Formula  Space group  Method  E_form [eV per atom]
Pd9Pb2Ge  P-3m1, #164  PBEsol  -0.3